Simulation summary

Q: What does rev-vdW-DF2 give for MoV<sub>3</sub>S<sub>4</sub>Se<sub>4</sub> (P3m1)?
A: The magnetic moment is 0.0 Bohr magnetons per atom.

Q: What does r2SCAN+rVV10 give for Na<sub>2</sub>RuBr<sub>6</sub> (R-3)?
A: The magnetic moment is 0.2 Bohr magnetons per atom.

Task: estimate the BLYP result for Mo<sub>2</sub>NiCo (P4/mmm) (on the lattice of Mo2RhCo).
Answer: magnetic moment 0.0 Bohr magnetons per atom

Q: What does HSE06 give for TiMnO4 (P21/c)?
A: The magnetic moment is 0.0 Bohr magnetons per atom.

Q: What does WC give for LaMn<sub>2</sub>SiN (Cmcm)?
A: The magnetic moment is 0.0 Bohr magnetons per atom.

Q: What does HSE06 give for CaFeOTe (P2<sub>1</sub>/m) (-2% biaxial strain in the (001) plane)?
A: The magnetic moment is 0.0 Bohr magnetons per atom.

Task: estimate the HSE06+D3(BJ) result for HfZrVS6 (Cm) (spins alternating (010) planes).
Answer: magnetic moment 0.0 Bohr magnetons per atom

Task: estimate the GAM result for Co5Al7 (Amm2) (+1.5% shear strain between [100] and [010]).
Answer: magnetic moment 0.3 Bohr magnetons per atom

Task: estimate the PBEsol+SOC result for Ba2PtNiSb2 (P-6m2).
Answer: magnetic moment 0.0 Bohr magnetons per atom

Q: What does rVV10 give for Re2Pt2Se5Te3 (P3m1)?
A: The magnetic moment is 0.2 Bohr magnetons per atom.

Q: What does LDA give for PbMoF<sub>6</sub> (P312) (+3% uniaxial strain along [0001])?
A: The magnetic moment is 0.2 Bohr magnetons per atom.

Task: estimate the r2SCAN+D3(BJ) result for Nb2MoVS8 (Pmm2).
Answer: magnetic moment 0.2 Bohr magnetons per atom

Task: estimate the r2SCAN result for K<sub>2</sub>BaIrO<sub>4</sub> (I-4m2) (+1% biaxial strain in the (001) plane).
Answer: magnetic moment 0.0 Bohr magnetons per atom

Q: What does r2SCAN give for Mg<sub>3</sub>MnO<sub>4</sub> (Pmmm) (-0.8% biaxial strain in the (010) plane)?
A: The magnetic moment is 0.0 Bohr magnetons per atom.

Q: What does PBEsol+SOC give for Hf<sub>2</sub>SnV<sub>2</sub>Te<sub>10</sub> (P-3m1)?
A: The magnetic moment is 0.2 Bohr magnetons per atom.

Q: What does AM05 give for Mg<sub>2</sub>MnAs<sub>2</sub>O<sub>8</sub> (P-1)?
A: The magnetic moment is 0.4 Bohr magnetons per atom.

Task: estimate the r2SCAN result for IrCoAl<sub>2</sub> (P4/mmm) (+3% biaxial strain in the (001) plane, other dimensions held).
Answer: magnetic moment 0.1 Bohr magnetons per atom

Q: What does rev-vdW-DF2 give for WV<sub>3</sub>S<sub>2</sub>Se<sub>6</sub> (P3m1)?
A: The magnetic moment is 0.2 Bohr magnetons per atom.

Q: What does HSE06 give for CoPtAl<sub>2</sub> (P2<sub>1</sub>) (+1.5% uniaxial strain along [100], other dimensions held)?
A: The magnetic moment is 0.3 Bohr magnetons per atom.

Q: What does HSE06 give for BaNiTe<sub>2</sub>O<sub>8</sub> (R-3) (spins up-up-down)?
A: The magnetic moment is 0.1 Bohr magnetons per atom.

Task: estimate the r2SCAN result for FeTlO3 (R-3) (sheared by +0.75% between the [1-100] and [11-20] axes).
Answer: magnetic moment 0.0 Bohr magnetons per atom

Q: What does HLE17 give for CrCo2Sn (Fm-3m)?
A: The magnetic moment is 1.2 Bohr magnetons per atom.

Q: What does HSE06 give for Co3Ni3Sn2 (Pm)?
A: The magnetic moment is 0.7 Bohr magnetons per atom.

Q: What does SCAN+rVV10 give for thulium oxysulfide (P-3m1)?
A: The magnetic moment is 0.8 Bohr magnetons per atom.

Task: estimate the PBEsol result for orthorhombic MnCoSi (-1% uniaxial strain along [010]).
Answer: magnetic moment 1.1 Bohr magnetons per atom

Q: What does HLE17 give for FeIr3Ga2 (P4/mmm) (+2% biaxial strain in the (110) plane)?
A: The magnetic moment is 0.7 Bohr magnetons per atom.

Task: estimate the r2SCAN-L result for Fe<sub>2</sub>Pd<sub>3</sub>Pt<sub>2</sub>Ni (Pmm2).
Answer: magnetic moment 1.0 Bohr magnetons per atom

Q: What does PBEsol give for Fe<sub>3</sub>GaN (Cmcm)?
A: The magnetic moment is 0.9 Bohr magnetons per atom.

Q: What does WC give for MnNi5Ga4 (P4/mmm) (at 5 GPa)?
A: The magnetic moment is 0.4 Bohr magnetons per atom.

Q: What does PBEsol give for Zr<sub>3</sub>Co<sub>3</sub>Zn<sub>2</sub>Hg (Ama2) (Pm order with 67% unlike pairs)?
A: The magnetic moment is 0.0 Bohr magnetons per atom.

Task: estimate the TASK result for BaVCl<sub>6</sub> (R-3) (spins parallel).
Answer: magnetic moment 0.1 Bohr magnetons per atom

Task: estimate the r2SCAN result for RbIrSbO<sub>6</sub> (P312) (+3.6% shear strain between [11-20] and [0001]).
Answer: magnetic moment 0.3 Bohr magnetons per atom